DFT results

Calculations on the reaction In(CH3)2* → InCH3* + CH3* (decomposition of an adsorbed fragment; the group's CH3 moves to a surface Ga atom that is three or more bonds from its site, and its In atom bonds to a surface As atom that is two bonds from its site) at two bonded surface atoms (Ga-CH3 and As-In(CH3)2) on otherwise adsorbate-free GaAs(110) surface (1.35 nm² slab cell) with r2SCAN+rVV10 (remark: the saddle covers only part of the step; the surface rearranged as it relaxed) yield a ZPVE correction to the barrier height, referenced to the path's starting point of -0.01 eV.

With r2SCAN+rVV10, we obtain for the etch step SF6(g) → 2 F (each on 1 Ru) + SF4 (near the surface, with no covalent bond to it) (SF6 breaking its S-F bond) on bare RuO2(110) surface (lateral cell area of 1.18 nm²) (remark: r2SCAN+rVV10's magnetism here may be an artefact) a zero-point vibrational energy correction to the barrier from the adsorbed state of -0.09 eV, a zero-point correction to the apparent activation barrier, measured from the separated reactants of -0.08 eV, a zero-point correction to the adsorption energy before reaction of 0.02 eV and a ZPVE correction to ΔE_rxn (product relative to separated reactants) of -0.11 eV.